{"compound": "TaPtSi", "space_group": "Pnma", "method": "PBEsol, quasi-harmonic to first order", "mean linear thermal expansion at 300 K by PBEsol [10⁻⁶/K]": 8.2, "mean linear thermal expansion from 300 to 1000 K by PBEsol [10⁻⁶/K]": 8.8, "mean Grüneisen parameter at 300 K by PBEsol": 2.31, "thermal pressure coefficient at 300 K by PBEsol [MPa/K]": 5.91}
{"compound": "RaSn2P2", "space_group": "P4_2mc", "system": "element: Ra", "method": "PBEsol, harmonic", "lowest optical phonon at Γ (negative if imaginary) by PBEsol [cm⁻¹]": 26, "highest phonon at Γ without the LO shift by PBEsol [cm⁻¹]": 307, "lowest phonon among the waves that double the cell (negative if imaginary) by PBEsol [cm⁻¹]": 21, "most imaginary phonon (negative, or 0 if there is none) by PBEsol [cm⁻¹]": 0, "top of the phonon spectrum by PBEsol [cm⁻¹]": 321, "mean phonon frequency by PBEsol [cm⁻¹]": 146}
{"compound": "SrPdAl", "space_group": "Cmcm", "method": "r2SCAN", "density [g/cm³]": 5.39, "energy above competing phases [meV/atom]": 50, "cohesive energy [eV/atom]": 3.79, "states at Fermi level [per eV per atom]": 0.48}
{"compound": "HgCdTi2O6", "space_group": "Pmn2_1", "method": "r2SCAN", "theoretical band gap [eV]": 2.15}
{"compound": "RbAgAu2Te2", "space_group": "C2/m", "method": "HSE06", "theoretical band gap [eV]": 1.60}
{"compound": "NdZnSbO", "space_group": "P4/nmm", "method": "r2SCAN", "density [g/cm³]": 6.94, "energy above competing phases [meV/atom]": -44}
{"compound": "Cs2AgGaF6", "space_group": "Fm-3m", "method": "r²SCAN, of the electrons alone, at long wavelengths", "refractive index": 1.590, "birefringence": 0.000}
{"compound": "TiSn2O6", "space_group": "Cm", "method": "HSE06", "theoretical band gap [eV]": 3.73}